Calculated properties

bare C54-TiSi2(001), surface Ti atom (bonded to 8 Si, and to C and Co of the adsorbate; level with the adsorbate-free surface's top heavy atom) beside reacted CoCp(CO)2 (split into C5H5Co (on Si and Ti), CO (on Ti) and CO (on Si and Ti)), coverage 0.64 per nm² | RPBE ΔSCF on r²SCAN+rVV10 geometries (remark: its lab check passed, but had no case like this; the thin slab distorts; the surface is metastable, as it has a lower form; its calibration, in a metal, may not carry over; other products may be lower) | Ti 2p3/2 core-level binding energy relative to E<sub>F</sub> (calibrated against one experimental peak) 453.66 eV